Computed values

According to PBEsol, Si self-diffusion along the Σ5 (001) twist grain boundary in diamond-cubic Si (Q = 0) (remark: not checked against measurements) has an energy of formation of a Si vacancy of 1.51 eV and a self-interstitial formation energy E_f^SIA of Si of 1.95 eV.